DFT results

formula	symmetry	theory	ρ_calc [g/cm^3]	nearest-neighbor distance averaged over all atoms [Å]	unit-cell parameter a [Å]	lattice parameter b [Å]	cell length c [Å]	mean Mo–neighbor distance (14 nearest neighbors) [Å]
Fe₈WMo	Cmmm, orthorhombic	DFT-r2SCAN	9.748	2.500	4.120	14.58	4.120	2.727